Relaxed structures from a DFT study of interstitial Ni at the Ga core of the perfect 60° dislocation in GaAs (F-43m)

They can include metastable forms and reference structures, such as a clean host or a free molecule. Learned potentials proposed many of the starting structures, and made any amorphous part.

The defect in the dipole's cell (As288Ga288Ni, charge -1, net moment 1 μB), relaxed in r2SCAN:
577
Lattice="18.9511 -19.7375 -0.8986 22.6495 19.7375 0.508 0 0 16.0337" pbc="T T T"
As 24.835 -0.42 -0.179
Ga 27.079 0.482 -0.174
As 23.021 -3.703 0.023
Ga 18.337 -2.881 0.004
Ga 25.328 -2.857 0.034
Ga 23.183 -6.166 0.147
As 16.101 -3.755 0.088
As 20.649 -16.858 0.203
Ga 23.027 -16.023 0.203
As 23.19 -13.556 0.235
As 25.608 -10.269 0.234
Ga 20.926 -9.451 0.223
As 20.876 -6.99 0.166
As 27.958 -6.909 0.215
Ga 16.267 -6.196 0.224
As 30.328 -3.413 0.203
Ga 16.117 -16.04 0.259
As 16.272 -13.584 0.322
Ga 25.554 -12.76 0.254
Ga 18.576 -12.742 0.263
As 18.622 -10.286 0.266
Ga 27.953 -9.427 0.277
Ga 30.296 -5.966 0.284
Ga 14.067 -9.485 0.383
As 14.012 -7.061 0.389
Ga 11.648 -3.02 0.415
As 11.141 -0.645 0.385
As 11.784 -10.293 0.508
Ga 32.856 -2.699 0.478
Ga 9.476 -6.369 0.619
As 40.456 -0.442 0.641
As 7.162 -7.045 0.723
As 9.473 -3.986 0.743
As 33.392 -0.267 0.718
Ga 35.855 0.448 0.687
Ga 30.369 0.768 0.735
As 36.456 2.863 0.828
Ga 5.172 -2.856 0.873
Ga 1.216 0.442 1.034
Ga 32.139 3.951 1.007
Ga 34.442 7.036 0.955
As 5.712 -0.439 1.069
Ga 8.137 0.331 1.067
As 8.823 2.745 1.139
As 32.131 6.346 1.052
Ga 27.538 7.116 1.246
Ga 29.812 10.284 1.162
As 29.873 3.185 1.265
Ga 11.358 3.453 1.269
As 11.315 6.006 1.255
Ga 13.651 6.928 1.333
As 13.656 9.45 1.28
As 27.511 9.528 1.262
Ga 16.004 10.271 1.349
As 16.068 12.756 1.346
Ga 25.331 13.592 1.34
Ga 25.437 3.742 1.434
As 18.404 6.152 1.416
As 25.304 6.192 1.368
Ga 20.711 6.982 1.413
As 20.669 9.444 1.379
Ga 22.973 10.283 1.354
As 23.028 12.739 1.377
Ga 18.428 13.555 1.389
As 18.63 16.016 1.44
As 25.505 16.043 1.415
As 14.448 -0.544 1.55
As 16.251 2.835 1.472
As 23.2 2.864 1.527
Ga 18.554 3.686 1.504
Ga 21.003 16.86 1.454
Ga 16.676 0.386 1.678
As 21.352 -0.442 1.767
Ga 23.603 0.424 1.761
As 28.377 -0.253 1.947
As 19.519 -3.718 2.031
Ga 21.794 -2.882 1.995
As 26.626 -3.615 2.079
Ga 14.934 -2.93 2.075
As 17.204 -16.883 2.247
Ga 19.537 -16.022 2.214
Ga 22.04 -12.729 2.239
As 22.096 -10.263 2.229
Ga 24.427 -9.441 2.228
As 17.419 -7.017 2.228
As 24.398 -6.962 2.167
Ga 19.697 -6.173 2.162
Ga 26.725 -6.103 2.193
Ga 28.977 -2.693 2.155
As 19.711 -13.562 2.258
Ga 15.17 -12.739 2.34
As 29.119 -10.312 2.298
Ga 17.479 -9.464 2.275
As 31.477 -6.876 2.312
As 15.195 -10.302 2.372
Ga 12.872 -6.266 2.411
Ga 33.858 -6.116 2.44
As 12.752 -3.853 2.399
Ga 10.639 -9.521 2.535
As 34.022 -3.637 2.467
Ga 36.457 -2.864 2.546
As 10.615 -7.122 2.596
As 37.011 -0.439 2.626
Ga 39.377 0.418 2.642
Ga 6.075 -6.207 2.753
Ga 8.464 -3.094 2.79
As 6.161 -3.775 2.852
Ga 32.306 0.717 2.858
Ga 35.445 3.767 2.853
As 35.53 6.196 2.938
As 2.278 -0.414 3.039
As 33.158 3.045 2.972
As 9.053 -0.727 3.093
Ga 4.655 0.437 3.073
Ni 29.976 1.338 3.061
As 5.207 2.866 3.104
Ga 7.654 3.623 3.138
Ga 30.994 7.117 3.081
As 30.965 9.521 3.142
Ga 28.697 4.012 3.233
As 7.761 6.115 3.163
As 28.687 6.4 3.244
Ga 10.139 6.896 3.238
As 12.668 2.706 3.313
Ga 12.488 10.331 3.263
Ga 26.389 10.314 3.292
As 26.424 12.749 3.331
Ga 13.149 0.234 3.432
Ga 14.988 3.637 3.432
As 14.878 6.124 3.361
As 21.878 6.161 3.426
Ga 17.207 6.966 3.406
Ga 24.156 7.01 3.375
As 17.18 9.443 3.364
As 24.109 9.46 3.354
Ga 19.509 10.263 3.383
As 19.573 12.728 3.394
Ga 21.902 13.564 3.392
Ga 24.435 16.891 3.435
As 19.76 2.857 3.537
As 26.569 2.932 3.462
Ga 22.033 3.705 3.515
As 22.101 16.022 3.452
As 17.896 -0.447 3.733
Ga 20.156 0.41 3.733
As 24.792 -0.422 3.807
Ga 27.013 0.502 3.826
As 23.016 -3.704 4.029
Ga 18.336 -2.882 4.013
Ga 25.322 -2.856 4.035
As 16.1 -3.756 4.097
As 20.646 -16.858 4.212
Ga 23.025 -16.023 4.212
As 23.19 -13.556 4.243
As 25.609 -10.268 4.241
Ga 20.926 -9.451 4.231
As 20.874 -6.991 4.174
As 27.964 -6.906 4.219
Ga 16.267 -6.197 4.233
Ga 23.181 -6.167 4.154
As 30.359 -3.413 4.211
Ga 16.119 -16.039 4.266
As 16.274 -13.585 4.328
Ga 25.554 -12.76 4.261
Ga 18.576 -12.742 4.27
As 18.622 -10.286 4.273
Ga 27.955 -9.426 4.282
Ga 30.308 -5.966 4.287
Ga 14.066 -9.485 4.392
As 14.011 -7.062 4.397
Ga 11.647 -3.021 4.424
As 11.142 -0.646 4.394
As 11.782 -10.293 4.516
Ga 32.925 -2.727 4.476
Ga 9.475 -6.371 4.628
As 33.617 -0.332 4.636
Ga 35.979 0.431 4.64
As 7.162 -7.051 4.733
As 40.432 -0.434 4.653
As 9.472 -3.988 4.752
As 36.465 2.862 4.833
Ga 5.174 -2.856 4.882
Ga 1.201 0.443 5.046
Ga 32.136 3.978 4.981
Ga 34.438 7.038 4.962
As 5.718 -0.44 5.077
Ga 8.141 0.33 5.075
As 8.825 2.745 5.147
As 29.894 3.116 5.113
As 32.122 6.364 5.065
Ga 29.814 10.277 5.174
Ga 11.358 3.453 5.278
As 11.315 6.005 5.263
Ga 13.651 6.928 5.341
Ga 27.55 7.095 5.287
As 13.657 9.449 5.287
As 27.516 9.512 5.287
Ga 30.399 0.706 5.407
Ga 25.423 3.754 5.449
As 18.404 6.15 5.426
As 25.303 6.199 5.383
Ga 20.71 6.981 5.425
As 20.669 9.443 5.389
Ga 16.002 10.275 5.357
Ga 22.973 10.281 5.367
As 23.029 12.737 5.388
As 16.064 12.762 5.353
Ga 18.424 13.559 5.399
Ga 25.332 13.591 5.352
As 25.507 16.042 5.424
As 16.251 2.834 5.482
As 23.194 2.862 5.541
Ga 18.554 3.685 5.516
As 18.623 16.022 5.45
Ga 20.997 16.866 5.463
As 14.446 -0.546 5.56
Ga 16.674 0.384 5.689
As 21.358 -0.44 5.783
As 28.27 -0.344 5.831
Ga 23.614 0.422 5.779
As 19.519 -3.718 6.04
Ga 21.795 -2.882 6.005
As 26.6 -3.657 6.081
Ga 14.933 -2.933 6.084
Ga 28.937 -2.748 6.127
Ga 19.534 -16.023 6.224
Ga 22.037 -12.734 6.248
As 22.091 -10.269 6.237
Ga 24.421 -9.451 6.235
As 17.419 -7.018 6.237
As 24.387 -6.977 6.173
Ga 19.697 -6.173 6.17
Ga 26.714 -6.132 6.199
As 17.199 -16.884 6.258
As 19.707 -13.565 6.267
Ga 15.169 -12.742 6.346
As 29.118 -10.312 6.305
Ga 17.478 -9.465 6.283
As 31.478 -6.88 6.319
As 15.194 -10.304 6.38
Ga 12.868 -6.272 6.42
As 12.75 -3.858 6.407
Ga 10.634 -9.532 6.545
Ga 33.858 -6.118 6.455
As 34.024 -3.638 6.5
As 10.611 -7.131 6.604
Ga 36.457 -2.861 6.563
Ga 32.518 0.67 6.612
As 36.987 -0.432 6.666
Ga 39.362 0.418 6.672
Ga 6.075 -6.209 6.763
Ga 8.463 -3.095 6.799
As 6.16 -3.777 6.862
Ga 35.421 3.763 6.851
As 35.528 6.192 6.941
As 2.285 -0.414 7.04
As 33.131 3.037 6.951
As 9.052 -0.728 7.103
Ga 4.658 0.438 7.077
As 5.208 2.866 7.111
Ga 7.654 3.623 7.145
Ga 30.988 7.099 7.1
Ga 28.755 3.822 7.208
As 7.76 6.116 7.171
As 28.723 6.255 7.235
Ga 10.139 6.896 7.245
As 30.959 9.504 7.155
As 12.667 2.705 7.322
Ga 12.488 10.328 7.27
Ga 26.391 10.312 7.306
As 26.424 12.747 7.343
Ga 13.147 0.233 7.442
Ga 14.987 3.636 7.442
As 14.877 6.123 7.37
As 21.878 6.161 7.438
Ga 17.206 6.965 7.414
Ga 24.157 7.009 7.391
As 17.179 9.441 7.37
As 24.11 9.459 7.367
Ga 19.508 10.262 7.392
As 19.573 12.727 7.4
Ga 21.902 13.564 7.399
Ga 24.436 16.891 7.442
As 19.762 2.857 7.55
As 26.573 2.896 7.455
Ga 22.036 3.704 7.531
As 22.103 16.022 7.455
As 17.897 -0.448 7.742
Ga 20.157 0.409 7.744
As 24.838 -0.432 7.819
Ga 27.073 0.491 7.782
As 23.016 -3.709 8.039
Ga 18.336 -2.883 8.022
Ga 25.324 -2.869 8.045
As 16.1 -3.758 8.106
As 20.65 -16.857 8.218
Ga 23.027 -16.023 8.219
As 25.607 -10.272 8.25
Ga 20.924 -9.454 8.24
As 20.873 -6.993 8.183
As 27.958 -6.916 8.228
Ga 16.265 -6.199 8.241
Ga 23.18 -6.172 8.162
As 30.333 -3.43 8.204
Ga 16.106 -16.042 8.271
As 16.268 -13.587 8.337
As 23.19 -13.556 8.251
Ga 25.554 -12.762 8.269
Ga 18.572 -12.745 8.278
As 18.62 -10.288 8.282
Ga 27.953 -9.433 8.291
Ga 30.301 -5.98 8.291
Ga 14.064 -9.489 8.399
As 14.01 -7.066 8.405
Ga 11.646 -3.024 8.432
As 11.14 -0.649 8.405
As 11.781 -10.301 8.525
Ga 32.876 -2.724 8.487
Ga 9.473 -6.375 8.636
As 33.457 -0.295 8.647
As 7.161 -7.057 8.741
As 40.463 -0.442 8.652
Ga 35.888 0.441 8.661
As 9.472 -3.992 8.76
As 36.44 2.864 8.837
Ga 5.171 -2.855 8.891
Ga 1.219 0.444 9.049
Ga 32.133 3.934 9.007
Ga 34.436 7.028 8.97
As 5.711 -0.438 9.087
Ga 8.136 0.33 9.084
As 32.128 6.331 9.074
As 8.822 2.745 9.156
As 29.897 3.09 9.214
Ga 29.812 10.271 9.182
Ga 11.356 3.453 9.286
As 11.314 6.005 9.271
Ga 13.65 6.927 9.35
Ga 27.577 7.038 9.265
As 13.656 9.447 9.296
As 27.527 9.47 9.278
As 18.403 6.152 9.435
As 25.316 6.18 9.386
Ga 20.71 6.982 9.435
As 20.667 9.444 9.399
Ga 16.003 10.268 9.364
Ga 22.971 10.283 9.376
As 23.026 12.74 9.398
As 16.069 12.751 9.359
Ga 18.427 13.553 9.406
Ga 25.329 13.594 9.36
As 25.503 16.046 9.434
As 16.251 2.834 9.491
As 23.215 2.856 9.547
Ga 18.554 3.686 9.526
Ga 25.455 3.733 9.469
As 18.633 16.015 9.455
Ga 21.006 16.861 9.47
As 14.447 -0.545 9.569
Ga 16.676 0.385 9.698
As 21.369 -0.441 9.787
As 28.283 -0.361 9.847
Ga 23.63 0.415 9.778
As 19.52 -3.718 10.048
Ga 21.796 -2.883 10.013
As 26.609 -3.655 10.093
Ga 14.933 -2.932 10.092
Ga 30.29 0.882 10.128
Ga 19.534 -16.022 10.229
As 22.092 -10.268 10.246
Ga 24.422 -9.451 10.244
As 17.419 -7.017 10.245
As 24.389 -6.976 10.183
Ga 19.697 -6.173 10.179
Ga 26.717 -6.132 10.209
Ga 28.96 -2.77 10.152
As 17.2 -16.881 10.258
As 19.708 -13.564 10.274
Ga 22.038 -12.733 10.255
As 29.117 -10.314 10.315
Ga 17.479 -9.463 10.291
As 31.475 -6.882 10.327
Ga 15.173 -12.736 10.357
As 15.195 -10.301 10.389
Ga 12.869 -6.271 10.428
As 12.751 -3.858 10.416
Ga 33.858 -6.129 10.453
As 34.03 -3.652 10.481
Ga 10.636 -9.531 10.553
As 10.613 -7.13 10.613
Ga 36.464 -2.867 10.562
As 37.021 -0.44 10.624
Ga 39.384 0.419 10.65
Ga 6.074 -6.21 10.768
Ga 8.463 -3.096 10.806
Ga 32.611 0.705 10.759
As 6.161 -3.777 10.868
Ga 35.447 3.778 10.872
As 33.158 3.074 10.999
As 35.533 6.202 10.955
As 9.052 -0.728 11.11
As 2.274 -0.41 11.058
Ga 4.652 0.438 11.091
As 5.205 2.866 11.121
Ga 30.994 7.096 11.106
Ga 7.653 3.622 11.155
As 7.759 6.114 11.18
As 30.964 9.502 11.161
As 12.667 2.706 11.33
Ga 28.79 3.872 11.274
As 28.72 6.287 11.268
Ga 10.138 6.895 11.254
Ga 12.486 10.327 11.279
Ga 26.397 10.297 11.294
As 26.427 12.737 11.34
Ga 13.147 0.234 11.449
Ga 14.986 3.638 11.45
As 14.876 6.125 11.379
As 21.885 6.157 11.441
Ga 17.204 6.968 11.424
Ga 24.166 7.001 11.393
As 17.177 9.444 11.382
As 24.114 9.452 11.369
Ga 19.506 10.265 11.402
As 19.57 12.731 11.412
Ga 21.899 13.567 11.41
As 26.608 2.901 11.478
Ga 22.047 3.699 11.534
As 22.099 16.025 11.471
Ga 24.432 16.895 11.452
As 19.77 2.856 11.555
As 17.904 -0.446 11.749
As 24.832 -0.433 11.83
Ga 20.167 0.409 11.75
Ga 27.063 0.482 11.813
As 23.017 -3.708 12.047
Ga 18.338 -2.881 12.031
As 16.101 -3.756 12.114
Ga 25.326 -2.871 12.057
As 20.642 -16.858 12.228
Ga 23.023 -16.024 12.228
Ga 20.926 -9.452 12.248
As 20.873 -6.992 12.191
As 27.96 -6.914 12.239
Ga 16.266 -6.198 12.249
Ga 23.18 -6.171 12.171
As 30.348 -3.426 12.226
Ga 16.122 -16.037 12.281
As 16.276 -13.583 12.345
As 23.188 -13.557 12.26
Ga 25.553 -12.762 12.278
Ga 18.578 -12.742 12.287
As 18.622 -10.286 12.29
As 25.607 -10.272 12.259
Ga 27.954 -9.432 12.3
Ga 30.304 -5.977 12.304
Ga 14.064 -9.488 12.409
As 14.011 -7.064 12.414
Ga 11.647 -3.022 12.44
As 11.14 -0.648 12.411
As 11.781 -10.299 12.535
Ga 32.915 -2.77 12.486
Ga 9.475 -6.373 12.644
As 33.679 -0.39 12.618
As 7.162 -7.053 12.748
As 40.419 -0.43 12.675
Ga 36.026 0.426 12.655
As 9.472 -3.989 12.768
As 36.469 2.865 12.849
Ga 5.173 -2.856 12.897
Ga 32.099 3.941 13.044
Ga 34.433 7.029 12.983
As 5.716 -0.439 13.093
Ga 8.139 0.331 13.091
Ga 1.193 0.444 13.066
As 32.122 6.337 13.09
As 8.823 2.745 13.164
Ga 29.814 10.275 13.187
As 29.88 3.064 13.291
Ga 11.357 3.454 13.295
As 11.314 6.006 13.28
Ga 27.562 7.077 13.278
As 13.655 9.451 13.306
As 27.52 9.498 13.287
As 18.405 6.151 13.44
As 25.316 6.181 13.395
Ga 13.65 6.929 13.359
Ga 20.712 6.981 13.437
As 20.669 9.442 13.403
Ga 16.001 10.277 13.376
Ga 22.974 10.28 13.378
As 23.029 12.737 13.401
As 16.06 12.765 13.375
Ga 18.421 13.561 13.417
Ga 25.332 13.591 13.358
As 25.506 16.043 13.437
As 16.252 2.835 13.497
Ga 18.555 3.685 13.529
Ga 25.463 3.732 13.478
As 18.62 16.026 13.472
Ga 20.994 16.869 13.482
As 14.447 -0.544 13.575
As 23.219 2.86 13.556
Ga 16.676 0.386 13.702
As 21.375 -0.438 13.798
Ga 23.637 0.421 13.795
As 28.278 -0.357 13.875
Ga 21.8 -2.88 14.023
As 19.523 -3.716 14.056
As 26.603 -3.658 14.104
Ga 14.934 -2.931 14.1
Ga 30.356 0.788 14.144
Ga 19.534 -16.023 14.242
As 24.387 -6.977 14.191
Ga 19.699 -6.171 14.188
Ga 26.713 -6.132 14.218
Ga 28.946 -2.754 14.158
As 17.199 -16.883 14.275
As 19.708 -13.564 14.285
Ga 22.037 -12.734 14.265
As 22.091 -10.269 14.255
As 29.117 -10.311 14.325
Ga 17.481 -9.462 14.3
Ga 24.421 -9.451 14.253
As 17.421 -7.015 14.254
As 31.473 -6.875 14.343
Ga 15.178 -12.735 14.365
As 15.198 -10.3 14.397
Ga 12.871 -6.268 14.436
As 12.752 -3.855 14.424
Ga 33.853 -6.114 14.478
As 34.014 -3.631 14.53
Ga 10.638 -9.524 14.562
As 10.614 -7.125 14.621
Ga 36.449 -2.858 14.584
Ga 32.705 0.651 14.588
As 36.966 -0.428 14.712
Ga 39.351 0.421 14.7
Ga 6.075 -6.206 14.775
Ga 8.464 -3.094 14.815
As 6.161 -3.774 14.876
Ga 35.449 3.777 14.878
As 33.169 3.042 14.99
As 35.538 6.202 14.961
As 9.052 -0.726 15.119
As 2.281 -0.415 15.057
Ga 4.655 0.438 15.094
As 5.206 2.866 15.128
Ga 30.989 7.114 15.114
Ga 7.654 3.623 15.162
As 7.76 6.116 15.189
As 30.965 9.517 15.171
As 12.668 2.706 15.338
Ga 28.764 3.936 15.271
As 28.703 6.339 15.279
Ga 10.139 6.897 15.263
Ga 12.486 10.331 15.29
Ga 26.388 10.319 15.301
As 26.423 12.752 15.349
As 14.877 6.125 15.386
As 21.88 6.16 15.448
Ga 17.207 6.966 15.429
Ga 24.16 7.006 15.397
As 17.18 9.443 15.387
As 24.111 9.457 15.376
Ga 19.51 10.263 15.406
As 19.573 12.728 15.416
Ga 21.902 13.565 15.414
Ga 13.149 0.235 15.457
As 26.609 2.905 15.494
Ga 14.988 3.638 15.457
Ga 22.038 3.703 15.537
As 22.102 16.022 15.472
Ga 24.436 16.89 15.457
As 19.763 2.858 15.56
As 17.898 -0.446 15.754
Ga 20.157 0.41 15.753
